Simulation summary

We ran Boltzmann equation in r2SCAN+U on SrCu2O3 (Cmmm) and found that its κ$_C$/(κ$_P$ + κ$_C$) at room temperature (r2SCAN+U phonon BTE) is 4.00 % and its r2SCAN+U BTE mode-averaged phonon linewidth normalized by frequency at room temperature is 2.30 %.
We ran Boltzmann equation in r2SCAN+U on Cu$_2$NiO$_2$ (C2/c) and found that its κ$_C$/(κ$_P$ + κ$_C$) at room temperature (r2SCAN+U phonon BTE) is 3.84 % and its r2SCAN+U average phonon linewidth-to-frequency ratio at room temperature is 1.7 %.